crystal  space group  functional  remark  formation energy [eV per atom]  experiment
SiSe2  I-42d  PET-OMAD-S (machine-learned potential)  -  -0.41  SiSe2 (phase not stated): formation enthalpy = -177.6 kJ/mol (single crystal, 298.15 K, fluorine combustion calorimetry)
Ni2PdInSn2  Imma  PBEsol  -  -0.35  -
BaAgZnAs2  I-4m2  LDA  doubtful: it includes the strain energy of another functional's geometry  -0.52  -
MgNbIrNi  #216  LDA  -  -0.33  -
PdPtAgZn  #139  r2SCAN+SOC  -  -0.34  -
VTa2N3  R32  PET-MAD-S 1.6 (machine-learned potential)  -  -1.37  -
LaSeO₃F  #11  r²SCAN  -  -2.54  -
Sc3N2S  Immm  RPA@r2SCAN  -  -1.96  -
NbPd₂  #139  PBEsol  -  -0.40  -
Ca2PH  P-3m1  PBEsol  -  -0.71  -
Fe₂TaGe  #225  PBEsol  -  -0.31  -
BaHCl2  P2/m  PET-OMat-S (machine-learned potential)  -  -2.05  -
Na₄AuBr₂Cl  #10  PET-OMAD-S (machine-learned potential)  -  -1.24  -
Nb₄PdAg  #65  LDA  -  -0.10  -
K₆F₄BrCl  #12  PBEsol  -  -2.43  -
Be5Sc  P6/mmm  LDA  -  -0.20  -